DFT results

With r²SCAN, we obtain for Rh_Ir in cubic Pt3Ir (space group Pm-3m) (substituted fraction x = 1/8) a DOS near E_F (about ±0.4 eV) of 1.370 states/eV per atom. With MS-B86bl, we obtain for triclinic Ga4Cu7Au3 (space group P-1) a DOS near E_F (about ±0.4 eV) of 0.295 states/eV per atom. Calculations on Li_Ga (site 1 of 2) in tetragonal Al2Ga2SrBa (space group P4mm) (substituted fraction x = 1/8) with MGGAC yield a DOS near E_F (about ±0.4 eV) of 0.317 states/eV per atom. Calculations on Al substituting for Cr in AlB2-type CrB2 (space group P6/mmm) (25% Al) with AM05 yield a DOS near E_F (about ±0.4 eV) of 0.528 states/eV per atom, a spin polarization around the Fermi energy of 27.79 %, a net spin magnetisation per cell of 3.332 μB and a maximum spin magnetic moment on a single atom of 1.156 μB. With r²SCAN, we obtain for W_Hf in hexagonal In2Pt4HfSc (space group P-6m2) (substituted fraction x = 1/4) a DOS near E_F (about ±0.4 eV) of 0.473 states/eV per atom. Calculations on trigonal Pt2Ta2ZrSe10 (space group P3m1) with r2SCAN+D3(BJ) yield a DOS near E_F (about ±0.4 eV) of 0.288 states/eV per atom. With r2SCAN+D3(BJ)-ATM+SOC, we obtain for Ag substituting for Ti in Ti2MoSb (space group P4/mmm) (1 in 16) a DOS near E_F (about ±0.4 eV) of 0.649 states/eV per atom. Calculations on Hf_Nb in tetragonal Nb4N5 (space group I4/m) (substituted fraction x = 1/16) with optB86b-vdW yield a DOS near E_F (about ±0.4 eV) of 0.229 states/eV per atom. Calculations on a neutral Au vacancy (next to 1 Au and 2 Ga) in Sr2Au3Ga (space group Pmm2) (24-atom cell) with HSE06 yield a DOS near E_F (about ±0.4 eV) of 0.443 states/eV per atom. With OFR2, we obtain for B_N (next to 1 Hf and 5 Ti) in tetragonal Ti3HfN4 (space group I4/mmm) (substituted fraction x = 1/16) a DOS near E_F (about ±0.4 eV) of 0.401 states/eV per atom. Calculations on Ge_Pd (q = 0) in hexagonal PdNbGe (space group P-62m) (27-atom supercell) with optB88-vdW yield a DOS near E_F (about ±0.4 eV) of 0.658 states/eV per atom. Calculations on Os_Ru in tetragonal Sn2Ru (space group I4/mcm) (substituted fraction x = 1/8) with r²SCAN yield a DOS near E_F (about ±0.4 eV) of 0.615 states/eV per atom. Calculations on Pt_Ag (site 4 of 5) in monoclinic Al7Ag5 (space group Pm) (substituted fraction x = 1/10) with LDA yield a DOS near E_F (about ±0.4 eV) of 0.317 states/eV per atom. Calculations on Zr_Sc in tetragonal ScLaMg6 (space group P4/mmm) (substituted fraction x = 1/4) with HSE06 yield a DOS near E_F (about ±0.4 eV) of 0.437 states/eV per atom. With r²SCAN, we obtain for Nb substituting for W in Hf2W2C3Si (space group P63/mmc) (8.33% Nb) a DOS near E_F (about ±0.4 eV) of 0.336 states/eV per atom. With OFR2, we obtain for Pt_i (q = 0) in trigonal BiPtBaO6 (space group P312) (27-atom supercell) a DOS near E_F (about ±0.4 eV) of 0.293 states/eV per atom.